γ1-Cu₉Al₄; r2SCAN; NN Cu–Al separation: 2.44 Å; nearest-neighbour spacing d(Cu–Cu): 2.45 Å
Rh6Zn5Si (Immm); r2SCAN; ΔE_f: -0.59 eV/atom
Tl₂HfSi₂O₇ (#11); r2SCAN; electric field gradient V_zz at Hf: 7.83 ×10²¹ V/m²; asymmetry parameter of the electric field gradient at Hf: 0.00; magnitude of the Hf quadrupole coupling constant: 638 MHz; highest NQR transition frequency for Hf: 137 MHz
RbPbIF₂ (#63); r2SCAN; electric field gradient V_zz at I: -1.46 ×10²¹ V/m²; asymmetry parameter of the electric field gradient at I: 0.93; magnitude of the I quadrupole coupling constant: 24.3 MHz; highest NQR transition frequency for I: 6.50 MHz; electric field gradient V_zz at F: 5.11 ×10²¹ V/m²; asymmetry parameter of the electric field gradient at F: 0.59
Rh₂AuIn₄ (#166); r2SCAN; NN Rh–In separation: 2.69 Å; NN Rh–Au separation: 2.80 Å
SrAuGa₂Ge (#44); r2SCAN; reflectance at a wavelength of 450 nm: 49 %; reflectance at a wavelength of 550 nm: 52 %; reflectance at a wavelength of 633 nm: 60 %; reflectance at a wavelength of 650 nm: 61 %
K2CaNiF6 (Fm-3m); r2SCAN+U; number of electrons in occupied 3p states per K atom: 6.0; normalized first moment of the occupied K 3p projected density of states about the VBM: -11.22 eV; number of electrons in occupied 3d states per Ni atom: 8.1; normalized first moment of the occupied Ni 3d projected density of states about the VBM: -1.32 eV; number of electrons in occupied 2p states per F atom: 5.8; normalized first moment of the occupied F 2p projected density of states about the VBM: -2.55 eV
Cu3(PO4)2 (P-1); r2SCAN; elastic constant C24: 17.8 GPa; elastic constant C25: 11.3 GPa; elastic constant C26: -38.9 GPa; elastic constant C34: 42.7 GPa; elastic constant C35: 25.1 GPa; elastic constant C36: -11.7 GPa
Mg₂Ni₂H₅ (#123); r2SCAN; reflectance at a wavelength of 450 nm: 40 %; reflectance at a wavelength of 550 nm: 50 %; reflectance at a wavelength of 633 nm: 45 %; reflectance at a wavelength of 650 nm: 46 %
La₄PtIn₁₂ (#229); r2SCAN; electronic density of states at the Fermi level N(E_F): 0.24 per eV per atom
IrZn₃ (#139); r2SCAN; ΔE_f: -0.27 eV/atom
MnTaO₄ (#2); HSE06; calculated lowest direct bandgap: 2.75 eV; calculated E_gap with SO coupling: 2.75 eV